DFT results

- α-Al2O3, Li dopant on an Al site (Li_Al), charge -1, spin 1/2, about C1 symmetry, nucleus: O with 3 Al at 1.87 to 2.01 Å, with the most spin: HSE06 net p-electron spin within the atom's projector augmented-wave sphere 0.635 electrons
- bixbyite Y2O3, complex formed by a F dopant on an O site and a Ge dopant on an Y site (F_O–Ge_Y), charge -1, spin 1/2, on the Y site with 6 O at a mean 2.28 Å, about C1 symmetry, nucleus: O with 1 Ge at 1.92 Å and 3 Y at 2.26 to 2.42 Å, 1.92 Å from the atom with the most spin: HSE06 net p-electron spin within the atom's projector augmented-wave sphere 0.026 electrons
- monoclinic Ga2O3, complex formed by a Li dopant on a Ga site and a missing O atom (Li_Ga–v_O), charge +1, spin 1/2, on the Ga site with 4 O at a mean 1.84 Å and the O site with 3 Ga at a mean 1.91 Å, about C1 symmetry, nucleus: O with 1 Li at 1.87 Å and 2 Ga at 1.89 to 2.03 Å, with the most spin: HSE06 net p-electron spin within the atom's projector augmented-wave sphere 0.668 electrons
- monoclinic ZrO2 (space group P21/c), Tc on Zr's site, charge +1, spin 1, about C1 symmetry, nucleus: O with 1 Tc at 2.09 Å and 3 Zr at 2.19 to 2.34 Å, 2.09 Å from the atom with the most spin: HSE06 net p-electron spin within the atom's projector augmented-wave sphere 0.025 electrons
- wurtzite AlN (space group P63mc), complex formed by a Li dopant on an Al site and a missing N atom (Li_Al–v_N), charge +2, spin 1/2, about Cs symmetry, nucleus: Li with 3 N at 1.86 to 2.20 Å, part of the defect, 2.2 Å from the atom with the most spin: HSE06 net p-electron spin within the atom's projector augmented-wave sphere 0.004 electrons
- orthorhombic HfO2 (space group Pca21), complex formed by a native O interstitial and a native O interstitial (O_i–O_i), charge +1, spin 1/2, about C1 symmetry, nucleus: O with 1 O at 1.32 Å and 3 Hf at 2.15 to 2.80 Å, part of the defect, 1.32 Å from the atom with the most spin: HSE06 (remark: this charge is never the stable one; the electron may be partly the host's own) net p-electron spin within the atom's projector augmented-wave sphere 0.266 electrons
- wurtzite GaN, complex formed by an In dopant on a Ga site and a missing N atom (In_Ga–v_N), charge 0, spin 1/2, about Cs symmetry, nucleus: N with 4 Ga at 1.93 to 1.95 Å, 1.95 Å from the atom with the most spin: HSE06 net p-electron spin within the atom's projector augmented-wave sphere 0.052 electrons
- rutile GeO2 (space group P42/mnm), Cu dopant on a Ge site (Cu_Ge), charge 0, spin 3/2, about Cs symmetry, nucleus: O with 3 Ge at 1.87 to 1.93 Å, 4.44 Å from the atom with the most spin, mean of 2 alike: HSE06 net p-electron spin within the atom's projector augmented-wave sphere 0.023 electrons